Calculated properties

compound & symmetry & case & theory & result \\
\hline
rhombohedral SbSc$_2$Sn & R$\bar{3}$m & at the lattice parameters of Sc$_2$SnAs & r²SCAN & density of states N(E) averaged over approximately E$_F$ ± 0.2 eV 0.328 states/eV per atom; mean Fermi speed 6.558 10⁵ m/s \\
cubic AlCaF$_6$ & Fm$\bar{3}$m & ε_[111] = +1.5%, uniaxial & vdW-DF-cx & density of states N(E) averaged over approximately E$_F$ ± 0.2 eV 1.417 states/eV per atom; energy relative to the unstrained structure 0.224 meV/atom; axial stress under uniaxial loading (tensile positive) 0.279 GPa \\
SrCoSi & P4/nmm & - & r²SCAN & density of states N(E) averaged over approximately E$_F$ ± 0.2 eV 0.521 states/eV per atom; orientationally averaged unscreened plasma frequency 3.291 eV; ħω_p,ab 3.166 eV; c-axis Drude plasma frequency 3.526 eV; direction-averaged ρλ 20.90 10⁻¹⁶ Ω m²; basal-plane ρλ 21.78 10⁻¹⁶ Ω m² \\
tetragonal Ag$_4$AuNi & P4/mmm & at the lattice parameters of Rh$_4$NiAu & WC & density of states N(E) averaged over approximately E$_F$ ± 0.2 eV 0.390 states/eV per atom \\